Formula	Symmetry	Case	Method	N-Sn bond distance at the defect site [Å]
bixbyite diindium trioxide	Ia-3, #206	N–Sn complex (N_O–Sn_In), charge +1, C1 symmetry	RPBE at r2SCAN's lattice	2.117